Computed values

r²SCAN on r²SCAN+rVV10 geometries predicts that a surface Ti atom (bonded to 5 O, and to N of the adsorbate; 1.6 Å below the adsorbate-free surface's top heavy atom) beside intact adsorbed trisilylamine on hydroxylated anatase TiO₂ (001) facet with 4.7 singly coordinated OH groups per nm² (coverage 0.78 per nm²) (remark: the real surface's full reconstruction is left out) has a Ti Bader charge (ground state) of 2.31 e and a final-state Bader charge of Ti, including the core-hole charge of 2.10 e.
r²SCAN+rVV10 gives HNMe2 adsorbed on fluorinated MgO(111), with 13.1 bridging F per nm² (coverage 1.09 per nm², intact) a slab deformation energy of 0.11 eV, an adsorbate preparation energy of 0.00 eV, an interaction energy of the strained adsorbate and surface in the distortion/interaction analysis of -0.44 eV and an Ec^nl contribution to E_ads of -0.21 eV.